Simulation summary

optB86b-vdW predicts that an R-type WSe2 homobilayer switching from AbA BcB to AbA CaC stacking by interlayer sliding (at -2% biaxial strain, sites lettered from the bottom, anions in capitals) (remark: not checked against measurements) has a lattice constant (fixed at the lone layer's with this strain) of 3.231 Å, a change in the electrostatic potential step (vacuum above minus below) of 84.3 mV, a switchable 2D polarization (half the magnitude of the change in the vertical dipole per area) of 0.373 pC/m, a 2D elastic constant C11 of one layer of 147.4 N/m and a 2D elastic constant C12 of one layer of 26.1 N/m.
DFT-LDA predicts that 5-layer WS2 with AbA BcB AbA BaB AbA stacking (sites lettered from the bottom, anions in capitals) (remark: not checked against measurements) has a lattice constant (fixed at the lone layer's) of 3.131 Å, an electrostatic potential step (vacuum above minus below) of -0.9 mV and an out-of-plane 2D polarization (positive upward) of -0.008 pC/m.
optB86b-vdW gives a 4-layer stack of MoS2 in AbA CaC AcA CbC stacking (sites lettered from the bottom, anions in capitals) (remark: not checked against measurements) a lattice constant (fixed at the lone layer's) of 3.161 Å, an interlayer binding energy (per interface) of 25.25 meV/Å², an electrostatic potential step (vacuum above minus below) of 0.0 mV and an out-of-plane 2D polarization (positive upward) of 0.000 pC/m.
DFT-LDA gives bilayer α-In2Se3 (tetrahedral sides facing away from each other) sliding from AbBcA BaCcB to AbBcA CbAaC stacking (at +4% biaxial strain, sites lettered from the bottom, anions in capitals) (remark: not checked against measurements) a lattice constant (fixed at the lone layer's with this strain) of 4.141 Å, a 2D elastic constant C11 of one layer of 54.8 N/m and a 2D elastic constant C12 of one layer of 19.8 N/m.